First-principles data

Crystal	System	Functional	net Bader charge of the carbon atom in the ground state [e]	Final-state partial charge on C from Bader analysis, including the charge of the core hole [e]	Extra electrons in the adsorbate's Bader volumes with the core hole relative to the ground state (overestimate of charge transfer)	Range of initial-state C 1s core-level shifts among like atoms (max − min) [eV]
hydroxylated α-Al$_2$O$_3$(0001) termination with 15.3 μ-OH/nm²	C atom (in a molecule with no bond to the surface; bonded to 2 H, N and C; one of 2 alike) of intact adsorbed trimethyl(pyrrolidino)silane, coverage 0.73 per nm²	r²SCAN on r²SCAN+rVV10 geometries	0.34	-0.77	0.06	0.08